the first intermediate in the aqueous cleavage of the Si-N bond of Si(NH2)3-NHSiH3 (a cluster model of silicon nitride) by H3PO4, 3 further explicit waters, etchant at 1 mol/L, associative path; at this point: adduct by ωB97M-V/SMD//B3LYP-D4 -> Wiberg bond order (WBO) of the silicon–nitrogen bond to the leaving group 0.73, partial charge on the central Si from IAO population analysis 1.71 e, partial charge on the leaving nitrogen from intrinsic atomic orbital analysis -1.18 e, Si-O Wiberg bond order (new bond) 0.48
transition state of the second step of aqueous silicon–nitrogen bond cleavage by HF$_{2}$⁻ in the silicon nitride model compound Si(NH$_{2}$)$_{2}$F–NHSiH$_{3}$, 1 further explicit water, etchant at 1 mol/L, associative path; at this point: 2 H transfers by ωB97M-V/SMD//B3LYP-D4 -> Wiberg bond order (WBO) of the silicon–nitrogen bond to the leaving group 0.72, partial charge on the central Si from IAO population analysis 1.84 e, partial charge on the leaving nitrogen from intrinsic atomic orbital analysis -1.19 e
first intermediate in the aqueous cleavage of the Si-N bond of Si(OH)2-NH in the ring Si(OH)2NH(SiH2NH) (a cluster model of silicon nitride) by acid hydrolysis with H3O⁺, 3 further explicit waters, etchant at 1 mol/L, associative path; at this point: adduct by ωB97M-V/SMD//B3LYP-D4 -> Wiberg bond order (WBO) of the silicon–nitrogen bond to the leaving group 0.78, partial charge on the central Si from IAO population analysis 1.83 e, partial charge on the leaving nitrogen from intrinsic atomic orbital analysis -1.19 e
first intermediate in the aqueous cleavage of the Si-N bond of SiH3-NHSiH3 (a cluster model of hydrogen-rich nitride or polysilazane) by water, 3 further explicit waters, in pure water, associative path; at this point: adduct by ωB97M-V/SMD//B3LYP-D4 -> Wiberg bond order (WBO) of the silicon–nitrogen bond to the leaving group 0.20, partial charge on the central Si from IAO population analysis 0.98 e, partial charge on the leaving nitrogen from intrinsic atomic orbital analysis -0.99 e, Si-O Wiberg bond order (new bond) 0.63
third transition state in the aqueous cleavage of the Si-N bond of Si(NH2)3-NHSi(CH3)3 (a cluster model of SiCN) by HF with H3O⁺, 3 further explicit waters, etchant at 1 mol/L, its parts already together, associative path; at this point: 2 H transfers by ωB97M-V/SMD//B3LYP-D4 -> Wiberg bond order (WBO) of the silicon–nitrogen bond to the leaving group 0.67, partial charge on the central Si from IAO population analysis 1.76 e, partial charge on the leaving nitrogen from intrinsic atomic orbital analysis -1.14 e
second intermediate in the aqueous cleavage of the Si-N bond of Si(NH2)3-NH2 (a cluster model of silicon nitride) by HF with H3PO4, 3 further explicit waters, etchant at 1 mol/L, its parts already together, associative path; at this point: adduct by ωB97M-V/SMD//B3LYP-D4 -> Wiberg bond order (WBO) of the silicon–nitrogen bond to the leaving group 0.47, partial charge on the central Si from IAO population analysis 1.82 e, partial charge on the leaving nitrogen from intrinsic atomic orbital analysis -0.79 e, Si-F Wiberg bond order (new bond) 0.52
the intermediate in the aqueous cleavage of the Si-N bond of SiH-NH at a corner of the cage Si4(NH)6, whose other corners bear H (a cluster model of silicon nitride) by water (helped by H3PO4), 3 further explicit waters, etchant at 1 mol/L, associative path; at this point: adduct by ωB97M-V/SMD//B3LYP-D4 -> Wiberg bond order (WBO) of the silicon–nitrogen bond to the leaving group 0.41, partial charge on the central Si from IAO population analysis 1.47 e, partial charge on the leaving nitrogen from intrinsic atomic orbital analysis -0.95 e, Si-O Wiberg bond order (new bond) 0.40
first transition state for cleavage of the Si-N bond in the silicon nitride cluster model Si(NH$_{2}$)$_{2}$(OH)-N(SiH$_{3}$)$_{2}$ by aqueous OH⁻, 3 further explicit waters, etchant at 1 mol/L, associative path; at this point: Si-O forms by ωB97M-V/SMD//B3LYP-D4 -> Wiberg bond order (WBO) of the silicon–nitrogen bond to the leaving group 0.66, partial charge on the central Si from IAO population analysis 1.75 e, partial charge on the leaving nitrogen from intrinsic atomic orbital analysis -1.33 e, Wiberg bond order (WBO) of the forming silicon–oxygen bond 0.18
fourth intermediate in the aqueous cleavage of the Si-N bond of Si(NH2)2F-NHSiH3 (a cluster model of silicon nitride) by H3PO4, 3 further explicit waters, etchant at 1 mol/L, associative path; at this point: adduct by ωB97M-V/SMD//B3LYP-D4 -> Wiberg bond order (WBO) of the silicon–nitrogen bond to the leaving group 0.46, partial charge on the central Si from IAO population analysis 1.81 e, partial charge on the leaving nitrogen from intrinsic atomic orbital analysis -0.93 e
third intermediate in the aqueous cleavage of the Si-N bond of Si(NH2)3-NH2 (a cluster model of silicon nitride) by water (helped by HF), 3 further explicit waters, etchant at 1 mol/L, associative path; at this point: adduct by ωB97M-V/SMD//B3LYP-D4 -> Wiberg bond order (WBO) of the silicon–nitrogen bond to the leaving group 0.38, partial charge on the central Si from IAO population analysis 1.72 e, partial charge on the leaving nitrogen from intrinsic atomic orbital analysis -0.77 e, Si-O Wiberg bond order (new bond) 0.54
first intermediate formed when aqueous NH$_{3}$ cleaves the Si-N bond of the silicon nitride model cluster Si(NH$_{2}$)$_{2}$F-NHSiH$_{3}$, 3 further explicit waters, etchant at 1 mol/L, associative path; at this point: adduct by ωB97M-V/SMD//B3LYP-D4 -> Wiberg bond order (WBO) of the silicon–nitrogen bond to the leaving group 0.72, partial charge on the central Si from IAO population analysis 1.78 e, partial charge on the leaving nitrogen from intrinsic atomic orbital analysis -1.18 e, Si-O Wiberg bond order (new bond) 0.53
second intermediate in the aqueous cleavage of the Si-N bond of Si(NHSiH3)(OSiH3)(OH)-NHSiH3 (a cluster model of silicon oxynitride) by HF2⁻, 3 further explicit waters, etchant at 1 mol/L, associative path; at this point: adduct by ωB97M-V/SMD//B3LYP-D4 -> Wiberg bond order (WBO) of the silicon–nitrogen bond to the leaving group 0.77, partial charge on the central Si from IAO population analysis 1.83 e, partial charge on the leaving nitrogen from intrinsic atomic orbital analysis -1.18 e, Si-F Wiberg bond order (new bond) 0.47
sixth intermediate in the aqueous cleavage of the Si-N bond of Si(NH2)3-N(SiH3)2 (a cluster model of silicon nitride) by water (helped by HF), 3 further explicit waters, etchant at 1 mol/L, associative path; at this point: adduct by ωB97M-V/SMD//B3LYP-D4 -> Wiberg bond order (WBO) of the silicon–nitrogen bond to the leaving group 0.40, partial charge on the central Si from IAO population analysis 1.72 e, partial charge on the leaving nitrogen from intrinsic atomic orbital analysis -1.10 e
fifth transition state in the aqueous cleavage of the Si-N bond of Si(NH2)2F-NHSiH3 (a cluster model of silicon nitride) by HF with H3PO4, 3 further explicit waters, etchant at 1 mol/L, its parts already together, associative path; at this point: Si-N breaks by ωB97M-V/SMD//B3LYP-D4 -> Wiberg bond order (WBO) of the silicon–nitrogen bond to the leaving group 0.07, partial charge on the central Si from IAO population analysis 1.94 e, partial charge on the leaving nitrogen from intrinsic atomic orbital analysis -1.02 e
first transition state in the aqueous cleavage of the Si-N bond of Si(OSiH3)(NH2)2-NHSiH3 (a cluster model of silicon oxynitride) by HF, 3 further explicit waters, etchant at 1 mol/L, associative path; at this point: Si-F forms by ωB97M-V/SMD//B3LYP-D4 -> Wiberg bond order (WBO) of the silicon–nitrogen bond to the leaving group 0.80, partial charge on the central Si from IAO population analysis 1.82 e, partial charge on the leaving nitrogen from intrinsic atomic orbital analysis -1.19 e, Wiberg bond order (WBO) of the forming silicon–fluorine bond 0.09
Si(NH$_{2}$)(OH)$_{2}$-NHSiH$_{3}$ cluster model of silicon nitride at the third transition state of Si–N cleavage by H$_{3}$PO$_{4}$(aq), 3 further explicit waters, etchant at 1 mol/L, associative path; at this point: Si-N breaks by ωB97M-V/SMD//B3LYP-D4 -> Wiberg bond order (WBO) of the silicon–nitrogen bond to the leaving group 0.14, partial charge on the central Si from IAO population analysis 1.90 e, partial charge on the leaving nitrogen from intrinsic atomic orbital analysis -1.00 e
first transition state in the aqueous cleavage of the Si-N bond of Si(NH2)3-NH2 (a cluster model of silicon nitride) by HF with H3PO4, 3 further explicit waters, etchant at 1 mol/L, its parts already together, associative path; at this point: Si-F forms by ωB97M-V/SMD//B3LYP-D4 -> Wiberg bond order (WBO) of the silicon–nitrogen bond to the leaving group 0.56, partial charge on the central Si from IAO population analysis 1.79 e, partial charge on the leaving nitrogen from intrinsic atomic orbital analysis -0.80 e, Wiberg bond order (WBO) of the forming silicon–fluorine bond 0.14
second intermediate in the aqueous cleavage of the Si-N bond of SiH2(NH2)-NHSiH3 (a cluster model of hydrogen-rich nitride or polysilazane) by F⁻, 3 further explicit waters, etchant at 1 mol/L, associative path; at this point: adduct by ωB97M-V/SMD//B3LYP-D4 -> Wiberg bond order (WBO) of the silicon–nitrogen bond to the leaving group 0.78, partial charge on the central Si from IAO population analysis 1.31 e, partial charge on the leaving nitrogen from intrinsic atomic orbital analysis -1.19 e, Si-F Wiberg bond order (new bond) 0.44
second transition state in the aqueous cleavage of the Si-N bond of Si(NH2)3-NHSiH3 (a cluster model of silicon nitride) by F⁻ with NH4⁺, 3 further explicit waters, etchant at 1 mol/L, its parts already together, associative path; at this point: H transfer by ωB97M-V/SMD//B3LYP-D4 -> Wiberg bond order (WBO) of the silicon–nitrogen bond to the leaving group 0.48, partial charge on the central Si from IAO population analysis 1.75 e, partial charge on the leaving nitrogen from intrinsic atomic orbital analysis -1.07 e
third transition state in the aqueous cleavage of the Si-N bond of Si(NH2)3-NHSiH3 (a cluster model of silicon nitride) by water (helped by NH4⁺), 3 further explicit waters, etchant at 1 mol/L, associative path; at this point: H transfer by ωB97M-V/SMD//B3LYP-D4 -> Wiberg bond order (WBO) of the silicon–nitrogen bond to the leaving group 0.67, partial charge on the central Si from IAO population analysis 1.73 e, partial charge on the leaving nitrogen from intrinsic atomic orbital analysis -1.18 e
second intermediate in the aqueous cleavage of the Si-N bond of SiF3-NHSiH3 (a cluster model of silicon nitride) by water (helped by acetic acid), 3 further explicit waters, etchant at 1 mol/L, associative path; at this point: adduct by ωB97M-V/SMD//B3LYP-D4 -> Wiberg bond order (WBO) of the silicon–nitrogen bond to the leaving group 0.77, partial charge on the central Si from IAO population analysis 1.95 e, partial charge on the leaving nitrogen from intrinsic atomic orbital analysis -1.20 e, Si-O Wiberg bond order (new bond) 0.67
first transition state in the aqueous cleavage of the Si-N bond of Si(NHSiH3)3-NH2 (a cluster model of silicon nitride) by water (helped by F⁻), 3 further explicit waters, etchant at 1 mol/L, associative path; at this point: Si-O forms by ωB97M-V/SMD//B3LYP-D4 -> Wiberg bond order (WBO) of the silicon–nitrogen bond to the leaving group 0.57, partial charge on the central Si from IAO population analysis 1.74 e, partial charge on the leaving nitrogen from intrinsic atomic orbital analysis -0.79 e, Wiberg bond order (WBO) of the forming silicon–oxygen bond 0.13
fourth transition state in the aqueous cleavage of the Si-N bond of Si(NH2)3-N(CH3)SiH3 (a cluster model of SiCN) by water (helped by H3PO4), 3 further explicit waters, etchant at 1 mol/L, associative path; at this point: Si-O forms by ωB97M-V/SMD//B3LYP-D4 -> Wiberg bond order (WBO) of the silicon–nitrogen bond to the leaving group 0.80, partial charge on the central Si from IAO population analysis 1.75 e, partial charge on the leaving nitrogen from intrinsic atomic orbital analysis -1.02 e, Wiberg bond order (WBO) of the forming silicon–oxygen bond 0.04
the first intermediate in the aqueous cleavage of the Si-N bond of Si(NH2)2F-NHSiH3 (a cluster model of silicon nitride) by H3PO4, 1 further explicit water, etchant at 1 mol/L, associative path; at this point: adduct by ωB97M-V/SMD//B3LYP-D4 -> Wiberg bond order (WBO) of the silicon–nitrogen bond to the leaving group 0.80, partial charge on the central Si from IAO population analysis 1.80 e, partial charge on the leaving nitrogen from intrinsic atomic orbital analysis -1.18 e, Si-O Wiberg bond order (new bond) 0.50
third transition state in the aqueous cleavage of the Si-N bond of Si(OH)3-NHSiH3 (a cluster model of silicon nitride) by F⁻, 1 further explicit water, etchant at 1 mol/L, associative path; at this point: Si-N breaks and H transfer by ωB97M-V/SMD//B3LYP-D4 -> Wiberg bond order (WBO) of the silicon–nitrogen bond to the leaving group 0.36, partial charge on the central Si from IAO population analysis 1.88 e, partial charge on the leaving nitrogen from intrinsic atomic orbital analysis -0.97 e
second transition state in the aqueous cleavage of the Si-N bond of Si(NHSiH3)2(OH)-NHSiH3 (a cluster model of silicon nitride) by F⁻ with NH4⁺, 3 further explicit waters, etchant at 1 mol/L, its parts already together, associative path; at this point: Si-N breaks by ωB97M-V/SMD//B3LYP-D4 -> Wiberg bond order (WBO) of the silicon–nitrogen bond to the leaving group 0.15, partial charge on the central Si from IAO population analysis 1.84 e, partial charge on the leaving nitrogen from intrinsic atomic orbital analysis -0.99 e
second intermediate state on the reaction path for Si–N bond rupture by H$_{3}$PO$_{4}$ in water-solvated Si(NH$_{2}$)$_{3}$-NHSi(CH$_{3}$)$_{3}$ (cluster model for SiCN), 3 further explicit waters, etchant at 1 mol/L, associative path; at this point: adduct by ωB97M-V/SMD//B3LYP-D4 -> Wiberg bond order (WBO) of the silicon–nitrogen bond to the leaving group 0.53, partial charge on the central Si from IAO population analysis 1.72 e, partial charge on the leaving nitrogen from intrinsic atomic orbital analysis -0.93 e, Si-O Wiberg bond order (new bond) 0.58
second transition state in the aqueous cleavage of the Si-N bond of Si(NHSiH3)2(NH2)-NH2 (a cluster model of silicon nitride) by acid hydrolysis with H3O⁺, 3 further explicit waters, etchant at 1 mol/L, associative path; at this point: H transfer by ωB97M-V/SMD//B3LYP-D4 -> Wiberg bond order (WBO) of the silicon–nitrogen bond to the leaving group 0.73, partial charge on the central Si from IAO population analysis 1.72 e, partial charge on the leaving nitrogen from intrinsic atomic orbital analysis -1.00 e
sixth transition state in the aqueous cleavage of the Si-N bond of Si(NHSiH3)2(OH)-NHSiH3 (a cluster model of silicon nitride) by water (helped by H3PO4), 3 further explicit waters, etchant at 1 mol/L, associative path; at this point: Si-N breaks by ωB97M-V/SMD//B3LYP-D4 -> Wiberg bond order (WBO) of the silicon–nitrogen bond to the leaving group 0.19, partial charge on the central Si from IAO population analysis 1.81 e, partial charge on the leaving nitrogen from intrinsic atomic orbital analysis -0.97 e
second activated complex formed as water breaks the Si–N bond of Si(NH$_{2}$)$_{3}$-NH$_{2}$ (a cluster mimicking silicon nitride) with the help of HF in an aqueous medium, 3 further explicit waters, etchant at 1 mol/L, associative path; at this point: 2 H transfers by ωB97M-V/SMD//B3LYP-D4 -> Wiberg bond order (WBO) of the silicon–nitrogen bond to the leaving group 0.43, partial charge on the central Si from IAO population analysis 1.71 e, partial charge on the leaving nitrogen from intrinsic atomic orbital analysis -0.77 e
second transition state in the aqueous cleavage of the Si-N bond of Si(NH2)3-NHSi(NH2)3 (a cluster model of silicon nitride) by F⁻, 3 further explicit waters, etchant at 1 mol/L, associative path; at this point: H transfer by ωB97M-V/SMD//B3LYP-D4 -> Wiberg bond order (WBO) of the silicon–nitrogen bond to the leaving group 0.48, partial charge on the central Si from IAO population analysis 1.74 e, partial charge on the leaving nitrogen from intrinsic atomic orbital analysis -1.06 e
first-formed intermediate of the etch step in which aqueous H$_{2}$F$_{3}$⁻ breaks the Si-N linkage of the silicon nitride model compound SiF$_{3}$-NHSiH$_{3}$, 3 further explicit waters, etchant at 1 mol/L, associative path; at this point: adduct by ωB97M-V/SMD//B3LYP-D4 -> Wiberg bond order (WBO) of the silicon–nitrogen bond to the leaving group 0.74, partial charge on the central Si from IAO population analysis 2.00 e, partial charge on the leaving nitrogen from intrinsic atomic orbital analysis -1.19 e